Calculated properties

We ran r2SCAN+U on Ho2Cu2O5 (Pna21) and found that its largest spin moment within a sphere without 4f moments is 0.67 μB, its mean spin splitting in the top 1 eV of filled states is 0.009 eV, its mean spin splitting in the bottom 1 eV of empty states is 0.00 eV and its best other order less best altermagnet is 0.2 meV per magnetic atom.
When cubic Pr4MgCo (F-43m, No. 216) is calculated with DFT-r2SCAN, the largest spin moment within a sphere without 4f moments is 0.91 μB, the mean spin splitting in the top 1 eV of filled states is 0.022 eV, the mean spin splitting in the bottom 1 eV of empty states is 0.019 eV, the largest spin polarisation of a current is 11 % and the best other order less best altermagnet is 0.2 meV per magnetic atom.
We ran DFT-r2SCAN on Pr3ReO7 (Cmcm) and found that its largest spin moment within a sphere without 4f moments is 0.84 μB, its mean spin splitting in the top 1 eV of filled states is 0.006 eV, its mean spin splitting in the bottom 1 eV of empty states is 0.004 eV and its best other order less best altermagnet is -0.2 meV per magnetic atom.
When monoclinic Tb6Br7 (C2/m, No. 12) is calculated with r2SCAN+rVV10, the largest spin moment within a sphere without 4f moments is 0.28 μB.
We ran DFT-r2SCAN on tetragonal SmCr2Si2 (I4/mmm, No. 139) and found that its largest spin moment within a sphere without 4f moments is 2.98 μB.
We ran DFT-r2SCAN on monoclinic NaNd2OsO6 (P21/c, No. 14) and found that its largest spin moment within a sphere without 4f moments is 1.37 μB, its mean spin splitting in the top 1 eV of filled states is 0.014 eV, its mean spin splitting in the bottom 1 eV of empty states is 0.011 eV and its best other order less best altermagnet is -0.2 meV per magnetic atom.
When hexagonal Tb2Mn12P7 (P-6, No. 174) is calculated with DFT-r2SCAN, the largest spin moment within a sphere without 4f moments is 3.74 μB.
When Nd3Mn4Sn4 (Immm) is calculated with DFT-r2SCAN, the largest spin moment within a sphere without 4f moments is 4.00 μB and the best other order less best altermagnet is -105 meV per magnetic atom.
We ran DFT-r2SCAN on PrMnGe (P4/nmm) and found that its largest spin moment within a sphere without 4f moments is 3.92 μB.
We ran r2SCAN+U on triclinic Er5V2O12 (P-1, No. 2) and found that its largest spin moment within a sphere without 4f moments is 0.40 μB.
We ran r2SCAN+rVV10 on orthorhombic Tb6CoTe2 (Pmc21, No. 26) and found that its largest spin moment within a sphere without 4f moments is 0.79 μB.
When orthorhombic TbCoSn (Pnma, No. 62) is calculated with DFT-r2SCAN, the largest spin moment within a sphere without 4f moments is 1.64 μB, the mean spin splitting in the top 1 eV of filled states is 0.045 eV, the mean spin splitting in the bottom 1 eV of empty states is 0.064 eV, the largest spin polarisation of a current is 7 % and the best other order less best altermagnet is 14 meV per magnetic atom.
When tetragonal Sr2SmCu2NbO8 (I4/mcm, No. 140) is calculated with r2SCAN+U, the largest spin moment within a sphere without 4f moments is 0.60 μB, the mean spin splitting in the top 1 eV of filled states is 0.003 eV, the mean spin splitting in the bottom 1 eV of empty states is 0.00 eV and the best other order less best altermagnet is 0.0 meV per magnetic atom.
When Dy3FeGaSe7 (P63) is calculated with DFT-r2SCAN, the largest spin moment within a sphere without 4f moments is 3.36 μB, the mean spin splitting in the top 1 eV of filled states is 0.023 eV, the mean spin splitting in the bottom 1 eV of empty states is 0.010 eV and the best other order less best altermagnet is -0.1 meV per magnetic atom.
When orthorhombic BaSm2NiO5 (Immm, No. 71) is calculated with r2SCAN+U, the largest spin moment within a sphere without 4f moments is 1.61 μB.
When hexagonal Dy3Ni13B2 (P6/mmm, No. 191) is calculated with DFT-r2SCAN, the largest spin moment within a sphere without 4f moments is 0.49 μB.
We ran r2SCAN+U on triclinic NdVO3 (P-1, No. 2) and found that its largest spin moment within a sphere without 4f moments is 1.49 μB and its best other order less best altermagnet is -0.3 meV per magnetic atom.
When cubic HoCu3Fe4O12 (Im-3, No. 204) is calculated with r2SCAN+U, the largest spin moment within a sphere without 4f moments is 3.89 μB and the best other order less best altermagnet is -59 meV per magnetic atom.
We ran DFT-r2SCAN on BaNd2FeS5 (I4/mcm) and found that its largest spin moment within a sphere without 4f moments is 3.23 μB.
We ran DFT-r2SCAN on orthorhombic TmCoSn (Pnma, No. 62) and found that its largest spin moment within a sphere without 4f moments is 1.54 μB, its mean spin splitting in the top 1 eV of filled states is 0.043 eV, its mean spin splitting in the bottom 1 eV of empty states is 0.061 eV and its best other order less best altermagnet is 5.9 meV per magnetic atom.
When 6H-Ba3SmRu2O9 is calculated with DFT-r2SCAN, the largest spin moment within a sphere without 4f moments is 1.35 μB and the best other order less best altermagnet is -94 meV per magnetic atom.
We ran r2SCAN+U on orthorhombic Nd2NiO4 (Cmce, No. 64) and found that its largest spin moment within a sphere without 4f moments is 1.61 μB, its mean spin splitting in the top 1 eV of filled states is 0.013 eV, its mean spin splitting in the bottom 1 eV of empty states is 0.025 eV and its best other order less best altermagnet is -0.1 meV per magnetic atom.
When tetragonal BaPrMn2O5 (P4/mmm, No. 123) is calculated with r2SCAN+U, the largest spin moment within a sphere without 4f moments is 3.69 μB.
We ran DFT-r2SCAN on hexagonal Sm2Mn12P7 (P-6, No. 174) and found that its largest spin moment within a sphere without 4f moments is 3.78 μB.
When C15 TbMn2 (Fd-3m, No. 227) is calculated with DFT-r2SCAN, the largest spin moment within a sphere without 4f moments is 3.89 μB and the best other order less best altermagnet is -15 meV per magnetic atom.
We ran r2SCAN+U on quadruple perovskite TbCu3Fe4O12 and found that its largest spin moment within a sphere without 4f moments is 3.90 μB and its best other order less best altermagnet is -58 meV per magnetic atom.
When orthorhombic Ba2Sm2Fe4O11 (Cmmm, No. 65) is calculated with r2SCAN+U, the largest spin moment within a sphere without 4f moments is 3.82 μB.